First-principles data

CdZn3O4 in P-4m2 / vdW-DF2 / lowest optical phonon frequency at Γ (imaginary shown as negative): 69.37 cm-1
MgCu2SiS4 in I-42m / DFT (LDA) / lowest optical phonon frequency at Γ (imaginary shown as negative): 79.16 cm-1
Ru2NiAl3 in P-3m1 / SevenNet-0 (machine-learned potential) / lowest optical phonon frequency at Γ (imaginary shown as negative): 84.43 cm-1
ZrTiPt in P4/nmm / DFT (r2SCAN) / lowest optical phonon frequency at Γ (imaginary shown as negative): 76.60 cm-1
MgHfN2 in R-3m, at a pressure of 7.5 GPa / DFT (r2SCAN) / lowest optical phonon frequency at Γ (imaginary shown as negative): 179.3 cm-1
AuAgIn4 in P4/mmm / hybrid DFT (HSE06) / lowest optical phonon frequency at Γ (imaginary shown as negative): 53.30 cm-1
In3AlP3As in Cm / PET-OMat-S+D3(BJ) (machine-learned potential) / lowest optical phonon frequency at Γ (imaginary shown as negative): 43.94 cm-1
vacancy-ordered double perovskite rubidium hexabromoplatinate / DFT (PBEsol) / lowest optical phonon frequency at Γ (imaginary shown as negative): 20.42 cm-1
LuCu4In in F-43m / DFT (r2SCAN) / lowest optical phonon frequency at Γ (imaginary shown as negative): 111.0 cm-1
cubic perovskite CsMgCl3 in Pm-3m / DFT (r2SCAN) / lowest optical phonon frequency at Γ (imaginary shown as negative): 85.15 cm-1 / lattice thermal conductivity (κxx + κyy + κzz)/3 at 300 K: 1.763 W m-1 K-1 / orientation-averaged phonon thermal conductivity at 300 K for isotopically pure material: 1.789 W m-1 K-1
CsLiHgF6 in P3m1 / DFT (r2SCAN) / lowest optical phonon frequency at Γ (imaginary shown as negative): -82.61 cm-1
SrTiPt2Ga in I-4m2, -0.5% biaxial strain in the (001) plane / DFT (r2SCAN) / lowest optical phonon frequency at Γ (imaginary shown as negative): 94.99 cm-1